Computed values

[PBE] monoclinic GeSiN2O [#9] (remark: doubtful): directionally averaged hole effective mass (harmonic mean) = 5.651 m₀
[PBEsol] Al8P7As [R3]: directionally averaged hole effective mass (harmonic mean) = 0.296 m₀
[PBE+D3(BJ)] demicheleite-(Cl) (BiSCl) [Pnma], -0.5% biaxial strain in the (001) plane: directionally averaged hole effective mass (harmonic mean) = 0.768 m₀, energy difference ΔE with respect to the unstrained lattice = 0.172 meV atom⁻¹, average in-plane stress (σxx + σyy)/2 (tensile > 0) = -0.189 GPa
[PBEsol] cubic Ca3VO4 [#221]: directionally averaged hole effective mass (harmonic mean) = 3.334 m₀, G_VRH = 88.48 GPa, modulus of elasticity (Hill average) = 216.5 GPa, maximum zone-centre phonon frequency ω_max of the modelled cell = 503.2 cm⁻¹, largest local magnetic moment (spin contribution) = 2.174 μB, Poisson's ratio (Voigt–Reuss–Hill average) = 0.223
[PBEsol+D3] rhombohedral PbSnI6 [#146], ε_[11-20] = -0.8%, uniaxial: directionally averaged hole effective mass (harmonic mean) = 1.043 m₀
[LDA] HfZrN2Br2, sheet: directionally averaged hole effective mass (harmonic mean) = 1.363 m₀
[LDA] trigonal YInGa2O6 [#164]: directionally averaged hole effective mass (harmonic mean) = 1.896 m₀
[PBEsol] orthorhombic Sr2ZrTiO6 [#25], P = 8 GPa (remark: doubtful): directionally averaged hole effective mass (harmonic mean) = 1.331 m₀
[PBEsol] K3TaNb2O9 [P4mm], +1.5% shear strain between [110] and [001] (remark: doubtful: the cells may differ in a second way, such as a distortion that only some of them made, so their differences needn't come from the stated change): directionally averaged hole effective mass (harmonic mean) = 1.642 m₀, energy difference ΔE with respect to the unstrained lattice = -0.274 meV atom⁻¹
[PBEsol] tetragonal Bi2VPO8 [#82]: directionally averaged hole effective mass (harmonic mean) = 1.052 m₀
[PBEsol] monoclinic In2Hf2O7 [#12], lattice parameters set to In2Ge2O7 values (remark: doubtful): directionally averaged hole effective mass (harmonic mean) = 1.517 m₀
[RPBE] orthorhombic strontium orthoplumbate [#55] (remark: doubtful): directionally averaged hole effective mass (harmonic mean) = 3.144 m₀